First-principles data

Pb2ZrHfO6 (I4mm) was studied in GGA-PBE, where its ρ equals 8.792 g/cm³, its mean nearest-neighbour distance equals 2.149 Å, its unit-cell parameter a equals 5.879 Å and its average distance from the Hf site to its 5 nearest neighbors equals 2.066 Å.

Within revPBE, a free-standing 2D crystal of Nb2MoReSeS7 (biaxial in-plane strain ε = +3%) is found to have an electronic DOS in a window of about ±0.2 eV centered on the Fermi energy of 0.231 states/eV per atom.